Computed values

| Formula | Space group | Functional | Result |
|---|---|---|---|
| Au7In2SnBi2 | C2/m | r²SCAN | number of electrons in occupied 5d states per Au atom 9.7; normalized first moment of the occupied Au 5d projected density of states about EF -4.64 eV; number of electrons in occupied 5s states per In atom 1.4; normalized first moment of the occupied In 5s projected density of states about EF -5.46 eV; number of electrons in occupied 5p states per In atom 2.0; normalized first moment of the occupied In 5p projected density of states about EF -3.26 eV |
| triclinic AgNiO(AsO4) | P-1 | r2SCAN+U | number of electrons in occupied 4p states per As atom 1.2; arsenic 4p band centre (filled states only, valence band top at zero) -5.46 eV; number of electrons in occupied 2p states per O atom 5.0; oxygen 2p band centre (filled states only, valence band top at zero) -3.31 eV |
| hexagonal Tb6FeBi2 | P-62m | r2SCAN+rVV10 | number of electrons in occupied 5d states per Tb atom 2.2; normalized first moment of the occupied Tb 5d projected density of states about EF -1.64 eV; number of electrons in occupied 3d states per Fe atom 6.6; normalized first moment of the occupied Fe 3d projected density of states about EF -2.60 eV; number of electrons in occupied 6s states per Bi atom 1.6; normalized first moment of the occupied Bi 6s projected density of states about EF -11.35 eV |
| hexagonal LaPd2Al3 | P6/mmm | r²SCAN | number of electrons in occupied 3p states per Al atom 2.2; normalized first moment of the occupied Al 3p projected density of states about EF -3.11 eV |